First-principles data

Calculations on Fe2ZnAl (I-4m2, no. 119) with DFT-HSE06 yield a density of states within about 0.2 eV of the Fermi energy of 0.331 states/eV per atom, a spin polarization near the Fermi level of -50.15 % and a largest local spin magnetic moment μ_spin of 2.977 μB.